Computed values

Task: estimate the LAK with a full core hole on r2SCAN geometries result for an O atom (neighbours Zn at 1.94 Å (which has 4 O), In at 2.07 Å (6 O), In at 2.14 Å (5 O)) in a-InGaZnO (In:Ga:Zn = 3:1:1) (non-defective cell, melt-quench realization 1, spectrum broadened by 1 eV, photon energies calibrated using the experimental ZnO peak) (remark: not checked against measurements; a learned potential made the glass).
Answer: O K-edge XAS peak cross-section (1st of 3 peaks) 1.07 Mb, O K-edge absorption cross section at the 2nd of 3 peaks 0.64 Mb and O K-edge XANES peak cross-section (peak 3 of 3) 0.51 Mb

Q: What does r2SCAN-D4//ωB97X-D3(BJ) give for the gas-phase dissociative ionization e⁻ + NbF3Cl2 → NbF2Cl2⁺ + F + 2 e⁻ (remark: not checked against measurements)?
A: The Eth (thermochemical, 0 K) is 12.94 eV.